Calculated properties

## amorphous InGaZnO4, O atom (bonded to 1 In, 1 Ga and 2 Zn; 3.18 Å from the defect) at interstitial H (charge +1; as a hydroxyl; nearest metals Zn at 2.3 Å, Zn at 2.3 Å, Zn at 2.5 Å, In at 2.6 Å and Ga at 2.9 Å)
LAK on r²SCAN geometries results
remark: such values missed their lab check; a learned potential made the glass
¹⁷O quadrupole coupling C_Q (eQV_zz/h): 2.82 MHz